Computed values

According to r2SCAN, monoclinic Li4 Pb1 S4 Se2 Sn1 [Cm] has a conduction-band effective mass of 0.75 m_e. According to optB88-vdW, trigonal F18 Li6 Si2 Sn1 [P3] has a conduction-band effective mass of 1.49 m_e. At the r2SCAN+rVV10 level, an ultrathin sheet of rhombohedral Cl2 F2 La2 Se1 [R-3m] (1 monolayer) shows a conduction-band effective mass of 0.76 m_e. At the r2SCAN level, Ba4GeTeIBr [P2/m] (remark: doubtful: the gap is so narrow that the bands may be inverted) shows a conduction-band effective mass of 0.36 m_e. According to r2SCAN+D3(BJ), a sheet of Hf4SnS10 [C2/m] (1 layer) has a conduction-band effective mass of 0.44 m_e. At the PBEsol level, orthorhombic Cd1 Pb2 S3 [Immm] (remark: doubtful) shows a conduction-band effective mass of 0.19 m_e. At the AM05 level, cubic Al1 Lu1 O3 [Pm-3m] shows a conduction-band effective mass of 0.44 m_e. At the SCAN+rVV10 level, SrMg5Se2S4 [C2] shows a conduction-band effective mass of 0.44 m_e.